Simulation summary

DFT (r2SCAN) predicts that AuAl3P4 (P3m1) has a lowest optical phonon frequency at Γ (imaginary shown as negative) of 50.95 cm^-1.
PET-MAD-S 1.6 (machine-learned potential) predicts that orthorhombic Ga$_{3}$AlNAs$_{3}$ (Amm2, orthorhombic) has a ΔE$_{f}$ of -0.29 eV per atom.
DFT (r2SCAN) gives orthorhombic Mg$_{2}$CdSe$_{2}$Te (Cmc2$_{1}$, orthorhombic) (-3% strain applied along the [100] axis) a lowest optical phonon frequency at Γ (imaginary shown as negative) of 40.30 cm^-1, an average high-frequency dielectric constant of 5.173 and a mean long-wavelength refractive index of 2.274.
PBEsol+U gives tetragonal NaCuAsO$_{4}$ (I$\bar{4}$, tetragonal) a maximum atom-resolved spin moment of 0.729 μ_B.
GAM gives trigonal ordered BeCd$_{0.5}$Zn$_{0.5}$O$_{2}$ (P3m1, trigonal) (remark: doubtful) an ε$_{s}$ of 14.7.
DFT (PBEsol) predicts that orthorhombic Pd$_{3}$PtAu$_{2}$In$_{6}$ intermetallic (Immm, orthorhombic) has a ΔE$_{f}$ of -0.37 eV per atom.
GFN1-xTB (tight binding) gives Ga2AlBP4 (P3m1) an atomic volume of 19.6 Å³/atom.
DFT (LDA) predicts that orthorhombic ordered Hg$_{0.75}$Zn$_{0.25}$S$_{0.25}$Te$_{0.75}$ (Amm2, orthorhombic) has a ΔE$_{f}$ of -0.20 eV per atom.
DFT (PBEsol) gives trigonal potassium silver platinum fluoride KAgPtF$_{6}$ (P312, trigonal) an elastic tensor component C$_{33}$ of 18.23 GPa, an elastic tensor component C$_{44}$ of 9.48 GPa, a polycrystalline Poisson's ratio ν (Hill average) of 0.340, a longitudinal sound velocity v$_{l}$ (polycrystalline) of 2.666 km s⁻¹, a transverse elastic wave velocity in the polycrystal of 1.312 km s⁻¹ and an elastic Debye temperature θ$_{D}$ of 167.9 K.
HSE06+D3 predicts that monoclinic ordered Hf$_{0.5}$Zr$_{0.5}$Br$_{4}$ (P2, monoclinic) has a calculated E$_{g}$ of 4.06 eV.
rSCAN gives MgMnPt2 (Pmmm) (at 3 GPa) a magnetization M of 0.00 μB per atom.
DFT (r2SCAN) predicts that anatase-type ZrO$_{2}$ (under biaxial strain of +2.4% in the (110) plane) has a lattice parameter a of 4.003 Å, a unit-cell edge length c of 10.97 Å, a theoretical density of 4.665 g/cc, an average nearest-neighbor distance of 2.079 Å, a distance from oxygen to the closest atom in its first coordination shell of 2.079 Å and a largest O–ligand distance in the first coordination shell of 2.180 Å. In experiments on unstrained ZrO2 (α, P21/c), the density is 5.68 g/cm³.
r2SCAN+D3(BJ) predicts that orthorhombic indium gallium nitride In$_{5}$GaN$_{6}$ (C222, orthorhombic) has an atomic volume of 14.7 Å³/atom.
rev-vdW-DF2 predicts that monoclinic ordered HgSe$_{0.75}$Te$_{0.25}$ (Cm, monoclinic) has an atomic volume of 32.0 Å³/atom.
HSE06+BSE gives tetragonal YGaO$_{2}$S (P4mm, tetragonal) (at the lattice parameters of YAlO$_{2}$S) a n(589 nm) with excitonic effects of 2.269.
r2SCAN+SOC gives orthorhombic Ca$_{2}$Ag$_{3}$Au$_{3}$Ga$_{4}$ intermetallic (Imm2, orthorhombic) a calculated E$_{g}$ of 0.00 eV.
HISS gives hexagonal Y$_{3}$Cu$_{2}$PdIn$_{3}$ intermetallic (P$\bar{6}$2m, hexagonal) a DOS within ~0.4 eV of E$_{F}$ of 0.430 states/eV per atom, a modulus of rigidity (Hill average) of 40.11 GPa, a Hill-averaged Young's modulus of 103.9 GPa, an elastic tensor component C$_{11}$ of 140.8 GPa, an elastic tensor component C$_{12}$ of 45.27 GPa and an elastic tensor component C$_{13}$ of 75.25 GPa.
DFT (PBEsol) gives orthorhombic titanium tantalum nitride Ti$_{3}$TaN$_{2}$ (Imm2, orthorhombic) a calculated E$_{g}$ of 0.00 eV.
vdW-DF2 gives monoclinic barium magnesium platinum oxide BaMgPtO$_{3}$ (C2/m, monoclinic) a calculated E$_{g}$ of 0.79 eV.
mBJ predicts that K6O2Te (P-31m) (on the lattice of K6O2Se) has a calculated E$_{g}$ of 3.62 eV.
DFT (LDA) predicts that orthorhombic gallium niobium oxide GaNbO$_{4}$ (P2$_{1}$2$_{1}$2, orthorhombic) has a ΔE$_{f}$ of -2.58 eV per atom.
HSEsol gives cubic zirconium aluminum carbide Zr$_{3}$AlC (Pm$\bar{3}$m, cubic) (at the lattice parameters of Ti$_{3}$AlC) a calculated E$_{g}$ of 0.00 eV.
DFT (r2SCAN) gives orthorhombic TaVNi$_{6}$ intermetallic (Cmmm, orthorhombic) (+3% strain applied along the [100] axis) a lattice parameter a of 5.171 Å, a lattice parameter b of 7.152 Å, a unit-cell edge length c of 5.020 Å, a theoretical density of 10.45 g/cc, an average nearest-neighbor distance of 2.476 Å and a distance from vanadium to the closest atom in its first coordination shell of 2.510 Å.
rVV10 gives Sn3TeS3Se2 (P3m1) an elastic tensor component C$_{33}$ of 32.28 GPa, an elastic tensor component C$_{44}$ of 7.88 GPa and a polycrystalline Poisson's ratio ν (Hill average) of 0.317.